DFT results

With r2SCAN+D3(BJ)+SOC, we obtain for a neutral H<sub>i</sub> center in ordered HfSe<sub>1.25</sub>Te<sub>0.75</sub> (Pm, no. 6) (24-atom supercell, elemental reference states) (remark: doubtful: it includes the strain energy of another functional's geometry) an energy of formation of 1.04 eV.

Calculations on a neutral V<sub>Cu</sub> center (next to 8 Pt and 4 Ru) in AlCu<sub>2</sub>Pt<sub>4</sub>Ru (P4/mmm, no. 123) (32-atom supercell, elemental reference states) with r2SCAN+D3(BJ) yield an energy of formation of 1.57 eV.

Calculations on a neutral Zn interstitial in Zn6SSe2Te3 (Cm) (24-atom cell, from the pure elements) with PBEsol yield an energy of formation of 2.01 eV.

Calculations on a neutral V<sub>Ga</sub> center (next to 1 N) in Ga<sub>2</sub>NAs (Cm, no. 8) (32-atom supercell, elemental reference states) with PET-OMAD-S (machine-learned potential) yield an energy of formation of 1.36 eV.

With HSE06, we obtain for a neutral V<sub>Ga</sub> center (site 2 of 2) in ordered In<sub>0.5</sub>Ga<sub>0.5</sub>Sb (C222, no. 21) (36-atom supercell, elemental reference states) (remark: doubtful: it includes the strain energy of another functional's geometry) an energy of formation of 0.52 eV.

Calculations on a neutral V<sub>O</sub> center in Ag<sub>3</sub>O (P-31m, no. 162) (24-atom supercell, O-rich conditions) with MACE-MPA-0 (machine-learned potential) yield an energy of formation of 0.60 eV.

With r²SCAN, we obtain for a neutral V<sub>Rb</sub> center (9-fold site) in Cs<sub>4</sub>Rb<sub>2</sub>SbBi (P-6m2, no. 187) (32-atom supercell, elemental reference states) an energy of formation of 1.27 eV.

With PET-OMAD-S (machine-learned potential), we obtain for a neutral Mg<sub>Zr</sub> center in Cu<sub>4</sub>ZrMg (F-43m, no. 216) (24-atom supercell, elemental reference states) an energy of formation of 0.33 eV.